Simulation summary

tetragonal Ni3Pt2Ga10 [P4/mbm] | r2SCAN | formation energy: -0.43 eV atom⁻¹
orthorhombic Sr2BeAs2 [Ibam] | r²SCAN+rVV10 | modulus of rigidity (G): 33 GPa | Young's modulus of elasticity: 83 GPa
orthorhombic Na2SeS4 [P21212] | rev-vdW-DF2 | magnetization M: 0.00 Bohr magnetons per atom
monoclinic Cu3Cd2Zn2Al3Te8Se2 [C2] | r2SCAN | atomic volume: 27.9 A^3/atom
tetragonal GaSi2C4P [I-42m] | r2SCAN | magnetization M: 0.00 Bohr magnetons per atom
PdAg15 [P-6m2] | r²SCAN+rVV10 | modulus of rigidity (G): 35 GPa | Young's modulus of elasticity: 95 GPa
Th3NiPt2 [Cmcm], (311) surface, no spin | r2SCAN | work function φ: 3.22 eV
triclinic PaTcTe6SO16(SO4)3 [P1] | r²SCAN+rVV10 | atomic volume: 14.1 A^3/atom
Ba10(O2)(PO4)6 [P-1] | r2SCAN | modulus of rigidity (G): 30 GPa | Young's modulus of elasticity: 77 GPa
spinel cadmium indium selenide [Fd-3m] | HSE06 | calculated lowest direct bandgap: 1.28 eV | calculated band gap with SOC: 1.08 eV [measured: CdIn2Se4 (α, P-42m): smallest direct gap = 1.64 eV (optical absorption), band gap = 1.51 eV (300 K, indirect, absorption)]
trigonal KNb2CS2 [P-3m1] | r2SCAN | magnetization M: 0.00 Bohr magnetons per atom
CaSnTe2 [R-3m], (10-14) surface | r²SCAN+rVV10 | IP: 4.25 eV
triclinic Y6ZrTe8 [P-1] | r2SCAN | formation energy: -1.50 eV atom⁻¹
tetragonal Ca2MgSi2 [P4/mbm] | r2SCAN | magnetization M: 0.10 Bohr magnetons per atom
orthorhombic Hf9C4N6 [Cmcm] | r2SCAN | bulk modulus K: 242 GPa
tetragonal Sc3TiC2 [P-4m2] | r2SCAN | formation energy: -0.59 eV atom⁻¹